{"formula": "clean Ru(10-10) surface", "case": "inhibitor layer of (dimethylamino)trimethylsilane (bound by SiMe3(NMe2) → SiC5H14N* + ½ H2), 0.92 nm² surface unit cell", "xc": "r²SCAN+rVV10", "remark": "this method missed its lab check on layers' densities and losses", "differential reaction energy per molecule between coverages of 0 and 1.1 nm⁻² [eV]": -1.75}
{"formula": "bare TiN(100)", "case": "inhibitor layer of tris(dimethylamino)(methyl)silane (bound by SiMe(NMe2)3 → SiC7H20N3* + ½ H2), 1.78 nm² cell", "xc": "rev-vdW-DF2//r²SCAN+rVV10", "remark": "r2SCAN+rVV10 missed its lab check on layers' densities and losses; its electronic state is in doubt; this layer may not form", "differential reaction energy per molecule between coverages of 0 and 0.6 nm⁻² [eV]": -0.54}
{"formula": "amorphous HfO2 with 6.7 OH per nm²", "case": "inhibitor layer of 1-octanethiol (bound by OctSH + OH* → C8H17S* + H2O), 1.19 nm² cell", "xc": "ωB97M-V//r²SCAN+rVV10", "remark": "r2SCAN+rVV10 missed its lab check on layers' densities and losses; one patch of a glass that a learned potential made", "differential reaction energy per molecule between coverages of 0 and 0.8 nm⁻² [eV]": -0.67}
{"formula": "bare cubic-phase TaN(100) with a distortion", "case": "inhibitor layer of aniline (bound by aniline → C6H6N* + ½ H2), 1.54 nm² surface unit cell", "xc": "rev-vdW-DF2//r²SCAN+rVV10", "remark": "r2SCAN+rVV10 missed its lab check on layers' densities and losses; its electronic state is in doubt", "differential reaction energy per molecule between coverages of 0 and 0.6 nm⁻² [eV]": -1.61}
{"formula": "clean W(110) surface", "case": "inhibitor layer of (tert-butyl)(dimethylamino)dimethylsilane (bound by SiMe2(tBu)(NMe2) → SiC8H20N* + ½ H2), 1.48 nm² surface unit cell", "xc": "r²SCAN+rVV10", "remark": "this method missed its lab check on layers' densities and losses; its electronic state is in doubt", "differential reaction energy per molecule between coverages of 0 and 0.7 nm⁻² [eV]": -1.59}